First-principles data

compound	case	functional	remark	thermochemical reaction threshold ΔE(0 K) [eV]
gas-phase dissociative ionization e⁻ + AlMe2(NMe2) → AlMe(NMe2) + CH3⁺ + 2 e⁻	-	PBE0-D3(BJ)//ωB97X-D3(BJ)	not checked against measurements	13.41
dissociative electron ionisation of an isolated WOBr3 molecule giving neutral WBr3, O⁺ and 2 outgoing electrons	-	B2GP-PLYP-D3(BJ)//ωB97X-D3(BJ)	not checked against measurements	21.00
fragmentation of gaseous Al(CF3)Cl into AlCl and CF3⁻ upon electron capture	-	r2SCAN-D4//ωB97X-D3(BJ)	not checked against measurements	-0.10
dissociative electron ionisation of an isolated WO2Cl molecule giving neutral WO2, Cl⁺ and 2 outgoing electrons	-	r2SCAN-D4//ωB97X-D3(BJ)	not checked against measurements	18.00
AlF2 + Cl⁻ channel of DEA to gaseous AlF2Cl	-	B2GP-PLYP-D3(BJ)//ωB97X-D3(BJ)	not checked against measurements	1.40
gas-phase ion-pair formation e⁻ + AlMe3(PH3) → AlMe2(PH3)⁺ + CH3⁻ + e⁻	-	CCSD(T)//ωB97X-D3(BJ)	not checked against measurements	8.73
the gas-phase dissociative ionization e⁻ + Zn(tBu)2 → Zn(tBu)⁺ + tBu + 2 e⁻	-	ωB97M-V//ωB97X-D3(BJ)	not checked against measurements	8.98
e + Sb(SiH3) → SiH3+ + Sb- + e (ion-pair production, gas phase)	-	PBE0-D3(BJ)//ωB97X-D3(BJ)	not checked against measurements	9.40
gas-phase dissociative ionization e⁻ + SnMe → Sn⁺ + CH3 + 2 e⁻	-	CCSD(T)//ωB97X-D3(BJ)	not checked against measurements	9.35
gas-phase ion-pair dissociation e⁻ + CrOCl4 → CrOCl3⁺ + Cl⁻ + e⁻	-	B2GP-PLYP-D3(BJ)//ωB97X-D3(BJ)	not checked against measurements; the double hybrid and the other functionals disagree	5.19
gas-phase DEA reaction WCl4(NH2) + e⁻ → WCl3(NH2)⁻ + Cl	-	PBE0-D3(BJ)//ωB97X-D3(BJ)	not checked against measurements	1.52
the gas-phase dissociative ionization e⁻ + S3 → S2 + S⁺ + 2 e⁻	parent molecule: trisulfur	ωB97M-V//ωB97X-D3(BJ)	not checked against measurements	12.90